compound	space group	system	experiment	method	bulk modulus [GPa]
AgMgZnGaS4	#82	-	-	SevenNet-0 (machine-learned potential)	59
Sr4B2O6BrCl	#156	-	-	MACE-MPA-0+D3(BJ) (machine-learned potential)	61
SnMo3S5Te3	#156	-	-	rVV10	40
HfPdSn	#63	-	-	PBEsol	147
YNi2Al	P63/mmc	-	-	PBEsol	99
TaNi5	F-43m	-	-	EAM (force field)	158
cubic BaF2	Fm-3m	started as fluorite	bulk modulus 57 GPa (cubic, polycrystal, 293 K)	PBEsol	63
Ti2RuMoN2	#44	-	-	PET-OMAD-S (machine-learned potential)	239